Formula, Space group, Theory, Result
NaLi₃V₄O₁₂, C2, r2SCAN, electronic band gap at the r2SCAN level without SOC 3.42 eV
MnAgAu4, P4/mmm, r2SCAN, Mn spin moment magnitude (with SOC) 4.24 μ_B
LaNiRhSb₂, P4/nmm, r2SCAN, ⟨q_Bader⟩(La) 1.56 e; ⟨q_Bader⟩(Ni) -0.46 e; ⟨q_Bader⟩(Rh) -0.69 e; ⟨q_Bader⟩(Sb) -0.20 e
Ca₂Pt₃Ge₅, Ibam, r2SCAN, volume 18.9 Å³/atom